{"formula": "SiO2/Si(110) interface with a nearby oxygen vacancy", "case": "2.6 Å into the amorphous SiO2 from interface 1, total charge 0, reaction: Si-Si + a free H atom → Si• + H-Si, or a bridge of H", "xc": "r2SCAN", "remark": "one path at one site in one model; not checked against measurements", "initial-state energy vs. neutral site plus a gas-phase H atom [eV]": 0.05, "E_final (ref. neutral site + isolated H atom) [eV]": -1.10}